Calculated properties

formula & case & functional & remark & E_B(Ru 3d5/2) (E_F = 0, calibrated to one experimental line) [eV] & Ru 3d5/2 core-level shift with respect to the substrate line [eV] \\
\hline
adsorbate-free Ru(0001) & surface Ru atom (bonded to 9 Ru, and to N of the adsorbate; 0.1 Å above the adsorbate-free surface's top heavy atom; one of 2 alike) beside reacted SiH(NMe2)3 (split into C6H18N3Si (on Ru) and H (on Ru)), coverage = 0.99/nm2 & PBEsol ΔSCF on r2SCAN+rVV10 geometries & its lab check passed, but had no case like this; other products may be lower & 279.87 & -0.12 \\